crystal	symmetry	case	method	remark	result
Sc4Zr5(101) surface	I4/mmm	8.1 Å thick film	DFT (PBEsol)	-	DOS near EF (about ±0.2 eV) 1.385 states/eV per atom
Sc2GaSn3	I41/amd	(001) surface, 22.6 Å film	r2SCAN+D3(BJ)	-	DOS near EF (about ±0.2 eV) 0.501 states/eV per atom
Zr2WGe2	P4/mbm	-	r2SCAN+SOC	-	DOS near EF (about ±0.2 eV) 0.247 states/eV per atom
NiCu2Al2	-	slab cut parallel to the (0001) plane, thickness ≈ 10 Å, indices referred to the ordered cell	DFT (LDA)	-	DOS near EF (about ±0.2 eV) 0.598 states/eV per atom
Ni2SnSb	Pbcm	(100) surface, 7.9 Å film	DFT (LDA)	-	DOS near EF (about ±0.2 eV) 0.707 states/eV per atom
NdCo2B2	I4/mmm	-	PBEsol+SOC	-	DOS near EF (about ±0.2 eV) 1.520 states/eV per atom; largest atomic spin magnetic moment 2.913 Bohr magnetons; maximum absolute m_orb over all atomic sites 2.671 Bohr magnetons
Ta5Nb4Pt	-	(110) film, about 9 Å thick ({110} on the underlying cubic axes)	hybrid DFT (HSE06)	-	DOS near EF (about ±0.2 eV) 0.728 states/eV per atom
Sr3Au2Sn2(001) surface	C2/m	7.6 Å thick film	hybrid DFT (HSE06)	-	DOS near EF (about ±0.2 eV) 0.753 states/eV per atom
NiF3	-	slab cut parallel to the (11-20) plane, thickness of about 10 Å, with substitution of the outermost F by Br	DFT (r2SCAN)	-	DOS near EF (about ±0.2 eV) 0.234 states/eV per atom; spin polarisation near the Fermi level -25.19 %; largest atomic spin magnetic moment 1.709 Bohr magnetons
Sc4PtAu2Zn(11-20) surface	R-3m	11.7 Å thick film	vdW-DF2	-	DOS near EF (about ±0.2 eV) 0.913 states/eV per atom
PtSn2V2Se10	Cm	2D sheet, 1L nanosheet	DFT (LDA)	not the ground state	DOS near EF (about ±0.2 eV) 0.582 states/eV per atom; spin polarisation near the Fermi level 59.20 %; largest atomic spin magnetic moment 1.038 Bohr magnetons
Sr2Pd3	Cmce	(110) surface, 9.7 Å film	DFT (r2SCAN)	-	DOS near EF (about ±0.2 eV) 0.366 states/eV per atom
VPd(100) surface	P4/nmm	18.3 Å thick film	hybrid DFT (HSE06)	doubtful: a missing or small moment may come from starting with too little spin, or none	DOS near EF (about ±0.2 eV) 0.624 states/eV per atom
D019 Ti3In(10-10) surface	-	15.2 Å thick film	DFT (LDA)	-	DOS near EF (about ±0.2 eV) 1.305 states/eV per atom
Y2PtSi(010) surface	Amm2	5.9 Å thick film	r2SCAN+SOC	-	DOS near EF (about ±0.2 eV) 0.875 states/eV per atom
Ti2Nb2C3N(11-20) surface	R-3m	7.7 Å thick film	r2SCAN+SOC	-	DOS near EF (about ±0.2 eV) 0.346 states/eV per atom